Calculated properties

Tl12Ru12O41 [P3m1]
functional: r2SCAN
remark: the crystal is unstable
O2 release energy: 0.28 eV per molecule

OsIrSiP7 [Pc]
functional: r2SCAN
net spin moment: 0.00 μB per atom

Rh2GeSi [Pmc2_1]
functional: r2SCAN
net spin moment: 0.00 μB per atom

MgHfN2 [R-3m]
functional: DD-r2SCANH with spin-orbit coupling
computed band-gap energy: 2.41 eV

Ba2MgHgP2F2(101) [P-4m2]
functional: r2SCAN+rVV10
surface energy: 0.82 J/m2

NiRh2 [P6_3/mmc]
functional: r2SCAN
density: 11.26 g/cm³
formation energy ΔEcp relative to the most competing phases: 66 meV per atom
atomization energy per atom: 5.11 eV/atom
density of states at the Fermi level: 1.31 per eV per atom

Th3HfO8 [P21/c]
functional: r2SCAN
average volume per atom: 14.1 Å3/atom

LiY9W4O24 [P-1]
functional: r2SCAN
average volume per atom: 13.3 Å3/atom

TaMn7Si8 [R3]
functional: r2SCAN
E_f: -0.28 eV/atom

BiCu15MgZn8Ge7S32 [P-4]
functional: r2SCAN
average volume per atom: 19.0 Å3/atom

Cs2KGdH6 [Fm-3m]
functional: r2SCAN+U, at the ground state's structure
estimated energy separation from the Ce³⁺ 5d state to the conduction band minimum: 0.57 eV

Mg2FeTi3N6 [P2_1/m]
functional: r2SCAN
density: 4.75 g/cm³
formation energy ΔEcp relative to the most competing phases: 19 meV per atom
atomization energy per atom: 5.62 eV/atom
density of states at the Fermi level: 0.11 per eV per atom

CdSiN2 [Pna2_1], B substitutional on Si
functional: the study of a defect (r2SCAN, against HSE06's band edges)
dopant formation energy ΔEf at EF = E_VBM + Eg/2: 2.80 eV

SrSiO3 [Pm-3m]
functional: r2SCAN
net spin moment: 0.00 μB per atom

HfAs2O5 [Pbcn]
functional: r2SCAN
self-trapping energy of the hole polaron: 0.14 eV
depth of the in-gap state of the self-trapped hole: 1.01 eV

Sc2Ru3RhAl4 [Amm2]
functional: r2SCAN
bulk elastic modulus: 165 GPa